hydroxylated α-Al$_2$O$_3$(0001) surface with 15.3 bridging OH groups per nm², surface O atom (bonded to H and 2 Al, and to Hf of the adsorbate; 0.1 Å above the adsorbate-free surface's top heavy atom; one of 2 alike) beside the adsorbed product of the step O-H* + Hf(OMe)4 → O-Hf(OMe)3* + MeOH, adsorbed at a surface density of 0.73 × 10¹⁴ per cm²
functional: r2SCAN ΔSCF on r2SCAN+rVV10 geometries
remark: its lab check passed, but had no case like this; the product may have lower forms
O 1s XPS peak position on a binding-energy scale zeroed at the adsorbate-free surface's vacuum level and calibrated with one measured line: 536.29 eV
ΔBE(O 1s) vs. the substrate peak: 2.05 eV
initial-state contribution to the O 1s core-level shift relative to the substrate peak: 1.49 eV
final-state component of the O 1s CLS (referenced to the substrate line): 0.56 eV

hydroxylated ($\bar{1}$11) face of monoclinic-phase ZrO$_2$ bearing 4.5 bridging OH groups per square nanometer, surface O atom (bonded to H and Zr; accepting an H bond from O; 0.8 Å above the adsorbate-free surface's top heavy atom) beside intact adsorbed EtOH, adsorbed at a surface density of 0.75 × 10¹⁴ per cm²
functional: HSE06 ΔSCF on r2SCAN+rVV10 geometries
remark: its lab check passed, but had no case like this; a bond of the surface opens
O 1s XPS peak position on a binding-energy scale zeroed at the adsorbate-free surface's vacuum level and calibrated with one measured line: 535.77 eV
ΔBE(O 1s) vs. the substrate peak: 1.13 eV

α-cristobalite SiO2(101) with 4.9 single silanols per nm², O atom (in Cl3H2HfO3Zr; bonded to H and Hf; accepting an H bond from O) of the adsorbed product of the step Hf-O-H* + ZrCl4 → Hf-O-ZrCl3* + HCl (earlier: HfCl4 binds at O-H and loses Cl as HCl, then H2O replaces the grafted group's Cl with OH, releasing HCl (three times)), coverage 0.61 per nm²
functional: PBEsol ΔSCF on r2SCAN+rVV10 geometries
remark: its lab check passed, but had no case like this; the product may have lower forms
O 1s XPS peak position on a binding-energy scale zeroed at the adsorbate-free surface's vacuum level and calibrated with one measured line: 538.19 eV
ΔBE(O 1s) vs. the substrate peak: 0.25 eV

amorphous HfO$_2$/amorphous Al$_2$O$_3$ heterostructure, mean line of the regular O atoms inside the amorphous Al2O3 in a stack
functional: PBEsol ΔSCF on HSE06 geometries
remark: one small model of the interface; the band offset between the layers probably has the wrong sign
binding energy (BE) of oxygen 1s electrons referred to the top of the valence band of amorphous HfO$_2$, calibrated using one measured line: 529.37 eV

TiN(001)/a-SiO$_2$/TiN(001) stack with 1.7 extra O atoms per nm², O atom (bonded to 2 Si at 1.62 to 1.71 Å with an angle of 96°; 2.6 Å from the defect's centre; 3.8 Å into the amorphous SiO2 from the electrode's outer plane) at interstitial O (2.0 Å into the amorphous SiO2 from the electrode's outer plane) in a stack
functional: LAK ΔSCF on r2SCAN geometries
remark: atoms' shifts narrowly missed their lab check; one small model of the interface; the oxide's binding energies are probably too high
O 1s BE (vs. E$_F$, calibrated to one measured line): 531.44 eV

pristine bixbyite-type Y$_2$O$_3$(111), surface O atom (bonded to 3 Y, and to Mo of the adsorbate; 0.1 Å below the adsorbate-free surface's top heavy atom; one of 2 alike) beside reacted MoO2Cl2 (split into ClMoO2 (on O and Y) and Cl (on Y)), adsorbed at a surface density of 0.52 × 10¹⁴ per cm²
functional: HSE06 ΔSCF on r2SCAN+rVV10 geometries
remark: its lab check passed, but had no case like this; other products may be lower
O 1s XPS peak position on a binding-energy scale zeroed at the adsorbate-free surface's vacuum level and calibrated with one measured line: 534.60 eV
ΔBE(O 1s) vs. the substrate peak: 0.85 eV

Ir(111)-(2×2) with 0.25 ML of O in fcc sites, surface O atom (bonded to Ir, and to B of the adsorbate; 0.8 Å above the adsorbate-free surface's top heavy atom) beside intact adsorbed BCl3, adsorbed at a surface density of 0.98 × 10¹⁴ per cm²
functional: RPBE ΔSCF on r2SCAN+rVV10 geometries
remark: its lab check passed, but had no case like this; partly dissociated, with a bond stretched by over 18%; a bond of the surface opens
O 1s BE (vs. E$_F$, one-point calibration to experiment): 529.60 eV

bare Mo(110), O atom (bonded to N, and to 2 Mo of the surface) of intact adsorbed NO, coverage 0.89 per nm²
functional: r2SCAN ΔSCF on r2SCAN+rVV10 geometries
O 1s BE (vs. E$_F$, one-point calibration to experiment): 531.33 eV

hydroxylated monoclinic HfO2(-111), with 2.3 terminal OH and 2.3 bridging OH per nm², surface O atom (bonded to 3 Hf, and to Hf of the adsorbate; 1.4 Å below the adsorbate-free surface's top heavy atom) beside the adsorbed product of the step O-H* + O-Hf(NMe2)3* → (O)2Hf(NMe2)2* + HNMe2 (earlier: Hf(NMe2)4 binds at O-H and loses NMe2 as HNMe2), coverage 0.76 per nm²
functional: r2SCAN ΔSCF on r2SCAN+rVV10 geometries
remark: its lab check passed, but had no case like this; the product may have lower forms
O 1s XPS peak position on a binding-energy scale zeroed at the adsorbate-free surface's vacuum level and calibrated with one measured line: 534.79 eV
ΔBE(O 1s) vs. the substrate peak: -0.41 eV
initial-state contribution to the O 1s core-level shift relative to the substrate peak: -0.35 eV
final-state component of the O 1s CLS (referenced to the substrate line): -0.06 eV

bare hexagonal La2O3(0001), surface O atom (bonded to 6 La; 1.9 Å below the adsorbate-free surface's top heavy atom) beside the adsorbed product of the step Hf(NMe2)4 → Hf(NMe2)3* + NMe2*, coverage 0.83 per nm²
functional: r2SCAN ΔSCF on r2SCAN+rVV10 geometries
remark: its lab check passed, but had no case like this; the product may have lower forms; a little less sure, as it converged slowly
O 1s XPS peak position on a binding-energy scale zeroed at the adsorbate-free surface's vacuum level and calibrated with one measured line: 532.95 eV

pristine MgO(100), surface O atom (bonded to 5 Mg, and to Si of the adsorbate; 0.2 Å above the adsorbate-free surface's top heavy atom) beside intact adsorbed SiH3(NiPr2), adsorbed at a surface density of 0.71 × 10¹⁴ per cm²
functional: HSE06 ΔSCF on r2SCAN+rVV10 geometries
remark: its lab check passed, but had no case like this
O 1s XPS peak position on a binding-energy scale zeroed at the adsorbate-free surface's vacuum level and calibrated with one measured line: 535.09 eV
ΔBE(O 1s) vs. the substrate peak: 1.40 eV

4H-SiC(0001) with a full monolayer of hydrogen atop the surface silicon atoms, O atom (in H3O4Ru; bonded to Ru) of reacted RuO4 (split into ORu (on C and Si) and 3 × OH (with H from the slab, on Si)), adsorbed at a surface density of 1.02 × 10¹⁴ per cm²
functional: HSE06 ΔSCF on r2SCAN+rVV10 geometries
remark: its lab check passed, but had no case like this; other products may be lower
O 1s XPS peak position on a binding-energy scale zeroed at the adsorbate-free surface's vacuum level and calibrated with one measured line: 533.94 eV

monoclinic HfO2(010) between Mo(110) electrodes, O atom (bonded to 2 Hf at 2.02 to 2.07 Å and 1 Mo at 2.02 Å; 2.1 Å into the monoclinic HfO2(010) from the electrode's outer plane) in a stack
functional: PBEsol ΔSCF on r2SCAN geometries
remark: atoms' shifts narrowly missed their lab check; one small model of the interface; the oxide's binding energies are probably too high
O 1s BE (vs. E$_F$, calibrated to one measured line): 530.43 eV

uncovered (111) face of palladium, O atom (in ClMoO2; bonded to Mo, and to Pd of the surface) of the adsorbed product of the step MoO2Cl2 → MoO2Cl* + Cl*, adsorbed at a surface density of 0.95 × 10¹⁴ per cm²
functional: RPBE ΔSCF on r2SCAN+rVV10 geometries
remark: its lab check passed, but had no case like this; the product may have lower forms
O 1s BE (vs. E$_F$, one-point calibration to experiment): 529.74 eV

HfO$_2$/In-terminated InAs(001), mean line of the regular O atoms inside the amorphous HfO2 in a stack
functional: r2SCAN ΔSCF on HSE06 geometries
remark: one small model of the interface
O 1s core-level binding energy with respect to the valence band maximum of InAs, calibrated against one experimental line: 530.01 eV

uncovered (0001) face of ruthenium, O atom (bonded to O, and to Ru of the surface) of intact adsorbed O2, adsorbed at a surface density of 0.99 × 10¹⁴ per cm²
functional: RPBE ΔSCF on r2SCAN+rVV10 geometries
remark: at best metastable, as a reacted form is lower
O 1s BE (vs. E$_F$, one-point calibration to experiment): 530.34 eV